rev-vdW-DF2 predicts that As substituting for Te (AsTe) in ZrWS$_{2}$Te$_{2}$ [P$\bar{6}$m2] (substituted fraction x = 1/8) (remark: doubtful: it includes the strain energy of another functional's geometry) has a substitutional energy of 0.6 eV.
PBE predicts that B1 carborundum has a cell parameter a of 4.056 Å, a mass density of 3.991 g/cm^3, an average nearest-neighbor distance of 2.028 Å and an average distance between Si and its 6 nearest neighbours of 2.028 Å. In the lab, SiC (phase not stated, 6-layer polytype) shows a density of 3.22 g/cm³ (ceramic, hot-pressed armor grade SiC-N, mixed 6H, 15R, 3C polytypes).
revPBE predicts that Au substituting for Zn in CdZnS2 [R3m] (1 in 7) (remark: doubtful: it includes the strain energy of another functional's geometry) has a substitutional energy of 2.8 eV.
r2SCAN gives a neutral H interstitial in Hf3ZrS8 [P-3m1] (36-atom cell) (remark: doubtful) a M$_{tot}$ per cell of 0.462 μ_B and a largest single-site spin moment (m$_{max}$) of 0.064 μ_B.
HSE03 gives a (0 1 0)-oriented surface of aluminum trihydride [Pnnm] (thickness t = 3.7 Å) an ionization energy of 6.8 eV.
PBEsol predicts that a (0001)-oriented surface of 4H diamond (carbon) [P6$_{3}$/mmc] (4.1 Å thick hydrogen-passivated film) has an electron affinity χ of 1.1 eV.
PBE gives a neutral Co monovacancy (VCo) in C15 Co$_{2}$Nb (24-atom simulation cell) a density of states within about 0.4 eV of the Fermi energy of 1.609 states/eV per atom and a spin polarization near E$_{F}$ of -0.84 %.
HSE06 predicts that a freestanding sheet of CdMgSn$_{2}$O$_{4}$ (remark: doubtful) has an electron affinity χ of 3.4 eV.
PET-OMAD-S (machine-learned potential) gives the (11-20) surface of Cd2HgS2Te [P3m1] (4.3 Å film) a surface energy of 0.2 J/m2.
GFN1-xTB (tight binding) gives a neutral Se monovacancy (VSe) (site 4 of 4) in Mo$_{3}$WSe$_{8}$ [Pmm2] (24-atom simulation cell) a calculated largest E$_{g}$ near the Fermi energy of 0.290 eV and a calculated ε(lowest unoccupied) − ε(highest occupied) of 0.290 eV.
LDA gives CuCo [R$\bar{3}$m] (remark: doubtful: it includes the strain energy of another functional's geometry) a formation energy from the elements of 0.2 eV per atom.
PBEsol gives InAgCs$_{2}$BrCl$_{5}$ [I4mm] a V/N of 29 Å^3/atom.
MACE-MPA-0 (machine-learned potential) predicts that neutral Cu on the Ta site (CuTa) in sulvanite-type copper tantalum selenide [P$\bar{4}$3m] (32-atom supercell, elemental reference states) has an E$_{f}$ of 3.8 eV.
LDA gives AlGaInN$_{3}$ [P2$_{1}$] a V/N of 12 Å^3/atom.
PBEsol gives LiCu2VS4 [P-42m] a calculated E$_{gap}$ of 0.9 eV.
PBE gives Zr substituting for Ti (ZrTi) in Ni$_{4}$TaTi [F$\bar{4}$3m] (substituted fraction x = 1/4) a density of states within about 0.4 eV of the Fermi energy of 1.251 states/eV per atom and a spin polarization near E$_{F}$ of 7.78 %.